Simulation summary

Calculations on Bi1 Ca1 Pd3 [Imma] with r2SCAN meta-GGA yield a color coordinate L* of 79, an a* of 2, a b* value of 3 and a CIE 1976 a,b chroma of 3. Calculations on La4RhIn3 [P4/mmm] with r2SCAN meta-GGA yield a color coordinate L* of 80, an a* of -1, a b* value of 3 and a CIE 1976 a,b chroma of 3.